First-principles data

Formula	Case	Functional	Remark	Energy change of the overall reaction per etched atom [eV]
bare β-Ga2O3(010)	reaction Ga* + 3 HCOOH(g) → Ga vacancy holding 3 H + Ga(HCOO)3(g) at a top Ga atom (originally bonded to 3 O), 1.37 nm² cell	r2SCAN+rVV10	this method missed its lab check on which materials etch; the surface is metastable, as it has a lower form	-3.50